crystal & symmetry & system & theory & remark & result \\
\hline
Ga vacancy near the interface between Al$_2$SiO$_5$ and GaN(0001) & - & 6.1 Å into the GaN from interface 1, the Ga face, (0001), of GaN against Al2SiO5, at a site bonded to 4 N & TASK & one site in one model; a broken-symmetry spin state; the same calculation in HSE06 missed its lab check & effective correlation energy U (negative for negative-U behavior), charge state 0 0.84 eV \\
amorphous Ga-Zn oxide (Ga:Zn = 2:1) & - & Zn atom (with a share of the trapped electrons; neighbours O at 1.96 and 2.08 Å; nearest metal Zn at 2.31 Å; 3.88 Å from the defect) at interstitial H (charge -1; as a hydroxyl; nearest metals Ga at 2.5 Å, Zn at 2.5 Å, Zn at 2.5 Å, Zn at 2.6 Å and Ga at 2.7 Å) & r2SCAN & a learned potential made the glass; metals trap two of the electrons; includes a lasting rearrangement of the glass & change in atomic-sphere s occupancy Δn$_s$ (same atom, with the defect minus without) 0.17 \\
1T-HfS$_2$ & P$\bar{3}$m1, no. 164 & silver atom occupying a hafnium lattice site & G₀W₀@r2SCAN + r2SCAN+rVV10 relaxation energies & less sure for a partly filled d or f shell; not converged with the cell's size; not checked against measurements & transition level ε(0/1-) measured from the VBM 0.48 eV \\
Pt_Ru substitutional defect in amorphous Ru$_{70}$Ta$_{30}$ & - & mean over sites & RPBE on r2SCAN geometries & the same calculation in r2SCAN missed its lab check; a learned potential made the glass; sites were chosen for an easy hop of the host's atom & E$_a$(vacancy hop) − E$_a$(Ru self-hop), from barrier difference minus vacancy binding -0.31 eV \\
AlN (P63mc) with Se on 6.25% of the N sites (3.0×10²¹ cm⁻³) & - & periodic array of neutral dopants, at the undoped r2SCAN lattice, no spin-orbit coupling & TASK on r2SCAN geometries & not checked against measurements; the structure may be peculiar to so small a cell; one dopant per cell can't show mixed charge states & host-band free-carrier density normalised to the dopant density 0.00 \\
wurtzite GaN & - & interstitial beryllium atom, charge +2, atom: Be with 3 N at 1.68 Å and 6 Ga at 2.26 to 2.60 Å, part of the defect & r2SCAN ΔSCF & such values missed their lab check, which had only other elements; functionals differ on Be's initial-state shifts & initial-state component of the Be 1s XPS chemical shift, referenced to beryllium substituting for gallium in the -1 charge state 2.79 eV; final-state contribution to the Be 1s core-level shift relative to Be on the Ga site in charge state -1 -0.03 eV \\
single Y atom on freestanding 1T-PtSe$_2$ monolayer with two Se vacancies at nearest sites on opposite faces & - & - & r2SCAN+rVV10 & not checked against measurements; a trap on the path costs more to leave; leaving the opening costs more & cross-layer diffusion barrier starting at the landing site 0.49 eV \\
Ir & Fm$\bar{3}$m, no. 225 & (111) cleavage with Fe replacing Ir atoms at the fracture plane, 3.91 Fe per nm² or 1 per 4 primitive cells of the plane, neutral cell, cut between atomic planes 2.22 Å apart & r2SCAN & not checked against measurements & change in the work of rigid separation from the pure host value, per iron atom 0.16 eV; theoretical cohesive strength for rigid-block separation 41.7 GPa; relative change in maximum cleavage stress compared with the pristine crystal -1.7 % \\
BiSbTe$_3$ & P2/m, no. 10 & palladium atom occupying an antimony lattice site, an ordered alloy, in the growth that favours it most, with chemical potentials relative to the elements of -0.87 eV for Pd and -0.2 eV for Sb & r2SCAN+rVV10 with HSE06 band edges & an unsure finite-size correction; not checked against measurements & ΔE$_f$(q = 0) with the Fermi energy at the VBM 1.34 eV; ΔE$_f$(q = -1) with the Fermi energy at the VBM 1.36 eV; ΔE$_f$(q = -2) with the Fermi energy at the VBM 1.93 eV; ΔE$_f$(q = -3) with the Fermi energy at the VBM 2.30 eV; formation energy ΔE$_f$ with the Fermi level at the center of the bandgap 1.06 eV \\
clean (0001)-oriented ruthenium surface & - & one impact of a neutral 5 eV O atom, incident along the normal, on a line that passes 0.77 Å from Ru at the top and 1.30 Å from Ru 2.0 Å below the top, slab at 0 K, at the moment of the greatest force on the projectile & RPBE on r2SCAN geometries & not checked against measurements; one trajectory, not a mean & potential energy relative to the slab at rest and the projectile at infinity 2.85 eV \\
(0001)-oriented wurtzite-phase ZnO, surface-hydroxylated to 5.6 bridging OH groups/nm² & - & Si atom (in ClH2Si; bonded to 2 H and Cl, and to O of the surface) of reacted SiH2Cl2 (split into ClH2Si (on O) and Cl (on Zn)), coverage 0.92 per nm² & r2SCAN ΔSCF on r2SCAN+rVV10 geometries & its lab check passed, but had no case like this; the slab has an unscreened polarization field; the slab's own field lowers the top's lines by roughly 0.2 eV against the substrate's; other products may be lower & binding energy E$_b$ of the silicon 2p3/2 level with respect to the vacuum level of the surface without adsorbates (calibrated to one measured line) 105.00 eV \\
SiHCl$_3$ on CH$_3$-precovered (4.8 nm⁻²) Si-terminated tetragonal WSi$_2$(112) & - & 1.24 nm² cell & rev-vdW-DF2 & - & max. Cl-Si bond length (adsorbate) 2.05 angstrom; Si-H bond length of the adsorbed species 1.48 angstrom \\
alpha-Al$_2$O$_3$ & R$\bar{3}$c, no. 167 & defect pair of a hafnium atom occupying an aluminum lattice site and a magnesium atom occupying an aluminum lattice site, in its lowest form at each charge & HSE06 & the supercell may bias an open shell's anisotropy; not checked against measurements & change in charged-state formation energy at E$_F$ = VBM, q = -1, hydrostatic ΔV/V = -1.5% 395 meV; change in charged-state formation energy at E$_F$ = VBM, q = -1, hydrostatic ΔV/V = +1.5% -386 meV; E$_{form}$(ε$_{biax}$ = -2%) − E$_{form}$(ε$_{biax}$ = 0), (001) plane, q = -1, E$_F$ = E$_V$ 998 meV; E$_{form}$(ε$_{biax}$ = +2%) − E$_{form}$(ε$_{biax}$ = 0), (001) plane, q = -1, E$_F$ = E$_V$ -1191 meV; change in defect formation energy at -1% strain under uniaxial stress along [100] for charge state -1, most favorable orientation, Fermi level at the VBM 155 meV; change in defect formation energy at +1% strain under uniaxial stress along [100] for charge state -1, most favorable orientation, Fermi level at the VBM -216 meV \\
solid Co(C13H24N2)(CH2SiMe3)2 (C13H24N2 has SMILES Cc1c(C)[n+](C(C)(C)C)[c-]n1C(C)(C)C, CH2SiMe3 has SMILES C[Si](C)(C)[CH2-]) & - & molecular crystal, space group P21/c, 4 formula units per primitive cell & PBE0-D4//rev-vdW-DF2 & the same calculation in rev-vdW-DF2 missed its lab check on differences between like compounds & magnitude of the static lattice energy (vibrations neglected) 141.0 kJ mol⁻¹; heat of sublimation at 298 K (approximated as static energy − 2RT) 136.1 kJ mol⁻¹; dispersion component (D4) of the static energy of sublimation 152.5 kJ mol⁻¹ \\
amorphous In-Ga-Zn oxide (In:Ga:Zn = 10:1:1) & - & O atom (bonded to 3 In and 1 Zn at 1.99 to 2.49 Å), defect-free, quenched sample 7 & HSE06 on r2SCAN geometries & such values missed their lab check; a learned potential made the glass & ¹⁷O quadrupolar coupling constant C_Q 3.97 MHz \\
wurtzite AlN & - & chlorine atom occupying a nitrogen lattice site, net spin 0 μB at charge 0 and 1 μB at charge -1 & HSE06 & - & transition level ε(0/1-) measured from the VBM 5.36 eV; transition level ε(0/1-) measured down from the CBM 0.23 eV \\